Simulation summary

HSE predicts that SnHg₇As₄I₆ [P2₁3] has a calculated least direct gap of 1.90 eV.
r²SCAN predicts that Ga₂BeO₄ [Fd3̄m] has a volume of 9.0 Å³/atom.
r²SCAN gives TlPdPr [P6̄2m] a shear modulus of 28 GPa and a Young's modulus of 76 GPa.
r²SCAN gives CoHoC [P4₂/mmc] (remark: 4f moments left out) a largest atomic moment of 1.32 μB, a magnetisation of 0.00 T, a size of the spin polarisation at Fermi level of 0.00 % and a lead of parallel spins over the best other order of -63 meV per magnetic atom.
r²SCAN gives NaCa2LaFe2O6(TeO3) [P21] a density of 4.63 g/cm³, an energy above competing phases of 77 meV/atom and a cohesive energy of 5.23 eV/atom.
r²SCAN gives Ga₂Pt₄Fe [Ibam] an energy of formation of -0.45 eV/atom.
HSE gives inverse spinel copper(II) gallate [Imma] a calculated least direct gap of 3.19 eV, a density of 6.20 g/cm³ and an energy above competing phases of 11 meV/atom. Measurements on CuGa2O4 (spinel, Fd-3m) find a density of 6.17 g/cm³ (X-ray density).
r²SCAN predicts that Sc3V11C12 [Cm] has a density of 4.82 g/cm³, an energy above competing phases of 241 meV/atom, a cohesive energy of 6.37 eV/atom and a states at Fermi level of 0.48 per eV per atom.
r²SCAN gives niobium monophosphide(112̄2) surface [P6̄m2] a work function of 3.90 eV.
r2SCAN+rVV10 predicts that Be₃ZnTe₄(112̄0) surface [P3m1] has an ionization energy of 5.40 eV.
r2SCANh predicts that Mg₁₅SrAs₈N₂₄ [P1] (treated as non-magnetic) has an energy of formation of -0.64 eV/atom.
HSE gives Ca₂TlLiO₄ [I4/mmm] a calculated band gap of 1.74 eV.
r²SCAN predicts that Ga₂Si₂O₇ [P1̄] has a net moment of 0.00 μB/atom.
r²SCAN gives Ta17SbN30 [Amm2] an energy of formation of -1.16 eV/atom.
r²SCAN gives ThCaGe₃O₉(0001) surface [R3̄] a surface energy of 0.84 J/m2.
r²SCAN predicts that Nb₇C₃N₆ [P3̄1m] has a shear modulus of 146 GPa and a Young's modulus of 364 GPa.
r²SCAN predicts that VLaC₂(2 0 3) surface [Pnma] (remark: perhaps lowered by a distortion) has a surface energy of 1.31 J/m2.
r²SCAN predicts that Pa₃PmNd₂O₁₂ [Fddd] has a bulk modulus of 204 GPa.
an estimate of Ce³⁺'s light (r2SCAN+U ΔSCF and a learned potential's force constants) gives KLiBaCaH6 [F-43m] (remark: in a strongly distorted host) an estimated Stokes shift of Ce³⁺ of 0.64 eV and an estimated width of each of Ce³⁺'s two emission bands at 300 K of 393 meV.
G0W0@r2SCAN, with the vacuum from r2SCAN gives calcium scandium oxide(0 1 0) surface [Pnma] an ionisation energy by G0W0 of 6.43 eV and an electron affinity by G0W0 of 0.34 eV.
r²SCAN predicts that AlPd₅Te₂ [I4/mmm] has a bulk modulus of 33 GPa.
r2SCAN+rVV10 predicts that Bi2Pt2O7 [Fd-3m] has a bulk modulus of 205 GPa.
r²SCAN predicts that KGe₃Si₂ [C2/m] has a density of 3.97 g/cm³, an energy above competing phases of 98 meV/atom, a cohesive energy of 3.64 eV/atom and a states at Fermi level of 0.17 per eV per atom.
r²SCAN predicts that AlSiCN [P3m1] has a net moment of 0.00 μB/atom.